Simulation summary

Within HSE06 on r²SCAN geometries, a Ga atom (neighbours O at 1.81, 1.81, 1.86 and 1.88 Å; nearest metal Ga at 2.85 Å; 2.46 Å from the defect) at interstitial H (charge 0; as H on metal; nearest metals Zn at 2.0 Å, Ga at 2.5 Å, Zn at 2.6 Å, Ga at 2.8 Å and Ga at 3.2 Å) in glassy InGaZnO4 (remark: a learned potential made the glass; the structure isn't a minimum in HSE06; this form is never the stable one in HSE06) is found to have a net s spin on the atom (in its PAW sphere) of -0.003 electrons, a net p spin on the atom (in its PAW sphere) of -0.002 electrons and a net d spin on the atom (in its PAW sphere) of 0.004 electrons.